First-principles data

clean (110) InP, reaction Al(CH3)3(g) → Al(CH3)2* + CH3* (dissociative adsorption; Al(CH3)2 goes to the P atom and CH3 to the In atom) at two bonded surface atoms (bare In and bare P), cell area 1.47 nm² by RPBE//r2SCAN+rVV10 (remark: not checked against measurements) -> adsorption energy prior to reaction (negative values indicate binding) -0.21 eV, ΔE from reactants at infinite separation to product -0.08 eV
pristine mixed-dimer-terminated GaP(001)-2×4, reaction Ga(CH3)3(g) → Ga(CH3)2* + CH3* (dissociative adsorption; Ga(CH3)2 goes to the P atom and CH3 to the Ga atom) at the two atoms of one dimer (bare Ga and bare P), 2.36 nm² supercell by ωB97M-V//r2SCAN+rVV10 (remark: not checked against measurements) -> adsorption energy prior to reaction, negative for binding -0.81 eV, overall reaction energy, from the separated reactants to the product -1.37 eV
(111) surface of silicon with one H atop every top-layer Si atom, etch step (*Si)3SiH + Br2(g) → (*Si)2SiHBr + *SiBr (Br2 breaking the Si-Si back bond), 1.15 nm² supercell by HSE06-D3(BJ)//r2SCAN+rVV10 with a ωB97M-V cluster correction (remark: not checked against measurements) -> pre-reaction adsorption energy, negative for a bound state -0.18 eV
4H-SiC(000-1) passivated with hydrogen except at the sites involved, reaction H(g) + CH3* → CH4(g) (abstraction by a radical) at a surface C atom, with H bound to one C next to the site, in a cell of 0.98 nm² by HSE06-D3(BJ)//r2SCAN+rVV10 with a CCSD(T) cluster correction (remark: not checked against measurements) -> adsorption energy prior to reaction (negative values indicate binding) 0.00 eV, reaction energy after byproduct desorption, relative to the separated reactants -0.89 eV, ΔE (separated reactants → adsorbed products, before desorption) -1.05 eV, gaseous product desorption energy 0.16 eV
β-Si3N4(0001) with 6.0 NH2 and 6.0 NH per nm², reaction N-SiH(NMe2)2* + H → N-SiH(NMe2)(NMeCH2)* + H2 (hydrogen abstraction by a radical; following N-H* + SiH(NMe2)3 → N-SiH(NMe2)2* + HNMe2; the grafted Si is bonded to one NH of the surface), 1.50 nm² cell by RPBE//r2SCAN+rVV10 (remark: not checked against measurements) -> adsorption energy prior to reaction, negative for binding 0.01 eV, net reaction energy including product desorption, from separated reactants to separated products -0.63 eV, reaction energy ΔE, separated reactants → adsorbed products (before desorption) -0.62 eV, product desorption energy -0.01 eV
amorphous HfO<sub>2</sub> with 6.7×10¹⁴ F atoms/cm², ligand transfer F* + SOCl2 → Cl* + SOFCl, which hands Cl to a top Hf atom (originally bonded to 5 F and 1 O), 1.19 nm² supercell by rev-vdW-DF2//r2SCAN+rVV10 (remark: not checked against measurements; one patch of a glass that a learned potential made; the surface is metastable, as it has a lower form) -> pre-reaction adsorption energy, negative for a bound state -0.73 eV, reaction energy ΔE = E(separated products) − E(separated reactants) 0.28 eV, reaction energy before product desorption, relative to the separated reactants 0.08 eV, E<sub>des</sub> of the gaseous product 0.19 eV
fluorinated β-Ga<sub>2</sub>O<sub>3</sub> (010) surface with an F coverage of 11.6 nm⁻², ligand transfer F* + BCl3 → Cl* + BFCl2, which hands Cl to a top Ga atom (originally bonded to 3 F and 2 O; already with 2 Cl in place of as many F), 1.37 nm² supercell by rev-vdW-DF2//r2SCAN+rVV10 (remark: not checked against measurements; the surface is metastable, as it has a lower form) -> pre-reaction adsorption energy, negative for a bound state -0.88 eV
a-SiO<sub>2</sub> with 4.1 OH/nm², reaction O-H* + SiH3(NMe2) → O-SiH3* + HNMe2 (first ligand exchange), 1.45 nm² supercell by RPBE//r2SCAN+rVV10 (remark: not checked against measurements; one patch of a glass that a learned potential made) -> adsorption energy prior to reaction, negative for binding -0.21 eV, net reaction energy including product desorption, from separated reactants to separated products -0.51 eV, energy change from the separated reactants to the separated products, at the energetically preferred site found -0.52 eV, reaction energy ΔE, separated reactants → adsorbed products (before desorption) -0.41 eV, product desorption energy -0.10 eV
Si<sub>0.5</sub>Ge<sub>0.5</sub>(100) 2×1 with a single Cl bonded to each dimer atom, etch step (*Ge)2GeCl2 + Cl2(g) → (*Ge)GeCl3 + *GeCl (Cl2 breaking the Ge-Ge back bond; once the site has reacted with 1 Cl2), at a site where one Ge atom starts bonded to Cl at 2.14, Cl at 2.25, Ge at 2.43, Ge at 2.53 Å, 1.22 nm² cell by ωB97M-V//r2SCAN+rVV10 (remark: not checked against measurements; includes the strain of a crowded layer; one random arrangement of the alloy) -> pre-reaction adsorption energy, negative for a bound state -0.19 eV, reaction energy ΔE<sub>r</sub> from the isolated reactants to the product -2.43 eV
Ge(001)-(2×1) with all other surface sites capped by Cl, reaction Si2H6(g) → Si2H5* + H* (dissociative adsorption) at the two atoms of one dimer (bare Ge and bare Ge), 2.56 nm² supercell by HSE06-D3(BJ)//r2SCAN+rVV10 with a ωB97M-V cluster correction (remark: not checked against measurements) -> adsorption energy prior to reaction, negative for binding -1.03 eV, overall reaction energy, from the separated reactants to the product -1.88 eV
clean (111) surface of bixbyite In<sub>2</sub>O<sub>3</sub>, ligand transfer O* + TiF4 → O-TiF3* + F*, which hands F to a top In atom (originally bonded to 5 O), 1.78 nm² supercell by rev-vdW-DF2//r2SCAN+rVV10 (remark: not checked against measurements) -> pre-reaction adsorption energy, negative for a bound state -1.40 eV
clean (-111) facet of m-ZrO<sub>2</sub>, etch step Cl2(g) → Cl (on 1 O and 1 Zr) + Cl (on 2 Zr) (Cl2 breaking its Cl-Cl bond), 1.33 nm² supercell by rev-vdW-DF2//r2SCAN+rVV10 (remark: not checked against measurements) -> pre-reaction adsorption energy, negative for a bound state -0.66 eV, reaction energy ΔE<sub>r</sub> from the isolated reactants to the product -1.18 eV
alpha-AlF<sub>3</sub> (01-12), 5-fold coordinated site, ligand transfer F* + AlCl3 → Cl* + AlFCl2, which hands Cl to a top Al atom (originally bonded to 5 F), 1.92 nm² supercell by r2SCAN+rVV10 (remark: not checked against measurements) -> pre-reaction adsorption energy, negative for a bound state -2.88 eV
(010) YF<sub>3</sub>, ligand transfer F* + SiCl4 → Cl* + SiFCl3, which hands Cl to a top Y atom (originally bonded to 8 F), 1.66 nm² supercell by rev-vdW-DF2//r2SCAN+rVV10 (remark: not checked against measurements) -> pre-reaction adsorption energy, negative for a bound state -0.39 eV, reaction energy ΔE = E(separated products) − E(separated reactants) -0.32 eV, reaction energy before product desorption, relative to the separated reactants -0.69 eV, E<sub>des</sub> of the gaseous product 0.37 eV
H-covered, 2×2-reconstructed In<sub>0.5</sub>Ga<sub>0.5</sub>P(001) surface, reaction Mg(C5H5)2(g) + H* → MgC5H5* + C5H6(g) (exchange with a surface group; the molecule's C atom bonds to the surface group's H atom, and the rest of the molecule stays on the surface) at a surface P atom, 1 H atom per dimer, A<sub>cell</sub> = 1.28 nm² by HSE06-D3(BJ)//r2SCAN+rVV10 (remark: not checked against measurements; one random arrangement of the alloy) -> adsorption energy prior to reaction, negative for binding -1.11 eV, net reaction energy including product desorption, from separated reactants to separated products -0.09 eV, reaction energy ΔE, separated reactants → adsorbed products (before desorption) -0.52 eV, product desorption energy 0.44 eV